Q: What does mBEEF give for NdNiAl2 (Cmcm, no. 63)?
A: The density of states within about 0.2 eV of the Fermi level is 0.848 states/eV per atom, the spin polarisation near the Fermi level is 33.76 % and the largest spin moment on one atom is 3.044 μB.

Task: estimate the hybrid DFT (HSE06) result for BeCu2SiTeSe3 (P1, no. 1) (P1-type order, 67% pairs of dissimilar atoms).
Answer: theoretical band gap 1.9 eV